Computed values

Within r2SCAN, Mn2BaC2 (#139) is found to have a volume-normalised absorption cross-section of a small spherical particle in water over 400–700 nm of 18 μm²/μm³ and a volume-normalised absorption cross-section of a small spherical particle in water over 700–1350 nm of 4.8 μm²/μm³.